potassium manganese vanadium fluoride (KMnVF<sub>6</sub>) (space group P312), (11-20) surface plane, 8.2 Å thick film by DFT (r2SCAN) → largest local magnetic moment (spin contribution) 4.414 μB
intermetallic Ni<sub>6</sub>ZnAl<sub>8</sub> (space group R-3) by DFT (r2SCAN) → cell length a 6.937 Å, c lattice constant 14.60 Å